{"compound": "Ni6InSn", "space_group": "P-6m2", "method": "LDA", "mean density of states in a window of roughly ±0.4 eV centred on EF [states/eV per atom]": 1.117}
{"compound": "intermetallic YIrGa", "space_group": "Pnma", "system": "(001) surface, 15.4 Å thick", "method": "r2SCAN", "WF [eV]": 2.92}
{"compound": "RbLiSe", "space_group": "P4/nmm", "system": "(100) surface, 16.0 Å film", "method": "vdW-DF-C09", "theoretical minimum direct band gap [eV]": 2.307}
{"compound": "Cd2Hg2S3Te", "space_group": "Pm", "system": "neutral Hg-on-Te antisite, 32-atom cell", "method": "r2SCAN0", "theoretical largest energy gap near the Fermi level [eV]": 1.832, "theoretical energy gap between occupied and unoccupied states [eV]": 1.832}
{"compound": "AlInSb2", "space_group": "Amm2", "method": "PBEsol", "remark": "doubtful: the cell and its end members may not have kept one structure", "InSb–AlSb mixing energy (Cmcm endmembers as reference) [meV/atom]": 35.27}
{"compound": "NbMnPt14", "space_group": "P4/mmm", "method": "r2SCAN", "mean density of states in a window of roughly ±0.4 eV centred on EF [states/eV per atom]": 0.972, "near-EF spin polarization [%]": 5.89, "maximum local spin moment [μ_B]": 4.153}
{"compound": "gold tin phosphide (Au₃SnP₇)", "space_group": "P2₁/m", "system": "Sb_Sn, 1 of 4 replaced", "method": "HSE06", "theoretical energy gap between occupied and unoccupied states [eV]": 0.000}
{"compound": "Fe2ZnAl", "space_group": "P4/mmm", "method": "PBEsol", "bulk modulus B [GPa]": 156}
{"compound": "intermetallic Au₅Cu", "space_group": "Amm2", "method": "r2SCAN", "a [Å]": 4.718, "b [Å]": 2.929, "c lattice constant [Å]": 14.52, "ρ [g/cc]": 17.35, "mean NN distance [Å]": 2.763, "minimum interatomic distance [Å]": 2.724}
{"compound": "La₅PAs₄", "space_group": "Immm", "method": "r2SCAN+D3(BJ)-ATM", "V/N [A^3/atom]": 29.1}
{"compound": "NbIrCo4", "space_group": "F-43m", "system": "neutral Co vacancy, 24-atom cell", "method": "vdW-DF-cx", "mean density of states in a window of roughly ±0.4 eV centred on EF [states/eV per atom]": 1.338, "near-EF spin polarization [%]": -48.35, "total magnetic moment per cell [μ_B]": 21.1, "maximum local spin moment [μ_B]": 1.404}
{"compound": "hafnium zirconium titanium selenide (HfZrTi₂Se₈)", "space_group": "C2/m", "system": "isolated sheet, 1L", "method": "r2SCAN+D3(BJ)", "mean NN distance [Å]": 2.591, "thickness excluding van der Waals radii [Å]": 3.123, "a [Å]": 7.337, "b [Å]": 12.71}
{"compound": "lanthanum gold sulfide (LaAuS₂)", "space_group": "Pbcm", "system": "P_S (5-fold site), 1 of 16 replaced", "method": "TM", "remark": "doubtful: it includes the strain energy of another functional's geometry", "substitution energy E_sub [eV]": 2.54}
{"compound": "IrAsTe", "space_group": "P2₁/c", "method": "HSE06", "theoretical electronic band gap [eV]": 0.73}
{"compound": "Cd₂OS", "space_group": "Cm", "system": "(010) surface, 3.9 Å thick", "method": "r2SCAN+D3(BJ)", "specific surface energy [J/m2]": 0.63}
{"compound": "intermetallic TiMn₂Ga₃", "system": "(100) slab, approximately 8 Å in thickness, {110}-oriented in the parent tetragonal frame, zinc in place of the outermost gallium", "method": "r2SCAN", "remark": "doubtful", "mean density of states in a window of roughly ±0.2 eV centred on EF [states/eV per atom]": 0.752, "near-EF spin polarization [%]": -27.83, "maximum local spin moment [μ_B]": 4.062}
{"compound": "indium titanium zinc nitride (In₂TiZnN)", "space_group": "P4/mmm", "method": "r2SCAN", "V/N [A^3/atom]": 17.7}
{"compound": "Hf₃CSb", "space_group": "Cmcm", "method": "r2SCAN", "theoretical electronic band gap [eV]": 0.00}
{"compound": "intermetallic Ta₅Nb₆Pd", "space_group": "Immm", "system": "V_Nb× (next to 1 Pd and 7 Ta), supercell size: 24 atoms, reference: pure elements", "method": "vdW-DF-cx", "remark": "doubtful: it includes the strain energy of another functional's geometry", "formation enthalpy [eV]": 3.61}
{"compound": "W7MoN8", "space_group": "P2", "system": "neutral W vacancy (site 3 of 4), 32-atom cell, from the pure elements", "method": "r2SCAN", "formation enthalpy [eV]": -2.71}
{"compound": "francium manganese chloride (Fr₂MnCl₄)", "space_group": "I4/mmm", "system": "Te_Cl (next to 1 Mn), 1 of 16 replaced", "method": "TASK", "total magnetic moment per cell [μ_B]": 1, "maximum local spin moment [μ_B]": 4.633}
{"compound": "Bi2Sb2S3Te3", "system": "neutral Bi-on-Te antisite (next to 2 Bi and 1 Sb) in a sheet, 20-atom cell", "method": "LDA", "remark": "doubtful", "total magnetic moment per cell [μ_B]": 0.006, "maximum local spin moment [μ_B]": 0.001}
{"compound": "HfTi₂Fe₃Rh₃Ga₃", "space_group": "Imm2", "method": "PBEsol", "heat of formation [eV per atom]": -0.66}
{"compound": "La3Cu2", "space_group": "I4/mmm", "system": "(101) surface, 3.6 Å film", "method": "PBEsol", "WF [eV]": 2.73}
{"compound": "intermetallic HfRhNiSn", "space_group": "F-43m", "system": "Rh_Hf×, supercell size: 32 atoms, reference: pure elements", "method": "BLYP", "remark": "doubtful: it includes the strain energy of another functional's geometry", "formation enthalpy [eV]": 1.28}
{"compound": "zirconium platinum silicide (Zr₂Pt₃Si₄)", "space_group": "Cmce", "system": "(110) surface, 10.1 Å thick", "method": "r2SCAN", "mean NN distance [Å]": 2.477, "slab thickness between the outermost nuclei [Å]": 9.212, "minimum interatomic distance [Å]": 2.327}
{"compound": "Y2VAsO8", "space_group": "I-4m2", "method": "HSE06", "heat of formation [eV per atom]": -2.88}
{"compound": "NaLiRaSnSe₄", "space_group": "I-4", "method": "PBEsol", "longitudinal sound speed in the polycrystalline material [km s⁻¹]": 3.183, "isotropic aggregate VS [km s⁻¹]": 1.716, "Debye temperature from elastic constants [K]": 186.8}
{"compound": "palladium tin sulfide (PdSnS)", "space_group": "Pca2₁", "method": "r2SCAN", "remark": "doubtful: the gap is so narrow that the bands may be inverted", "harmonic mean of the directional hole effective masses [m_e]": 0.418}
{"compound": "MgAl₂SeS₃", "space_group": "Cm", "method": "GW (G₀W₀@HSE06)", "theoretical electronic band gap [eV]": 4.49}
{"compound": "CsRbAg₂HfSe₄", "space_group": "P2", "system": "V_Cs×, supercell size: 36 atoms, reference: pure elements", "method": "r2SCAN", "formation enthalpy [eV]": 3.44}
{"compound": "Ru2B3", "space_group": "P63/mmc", "system": "Au substituting for Ru, 1 in 16", "method": "r2SCAN+SOC", "mean density of states in a window of roughly ±0.4 eV centred on EF [states/eV per atom]": 0.223}